Computed values

Formula; Symmetry; Method; Formation energy [eV/atom]
LiAg2Al; Fm-3m, #225; PET-MAD-S 1.6 (machine-learned potential); -0.2
Al6PAs3Sb2; P3m1, #156; DFT-r2SCAN; -0.2
In3NAs2; P3m1, #156; PET-MAD-S 1.6 (machine-learned potential); -0.1
SnTiSe3Te; P2_1/m, #11; rev-vdW-DF2; -0.6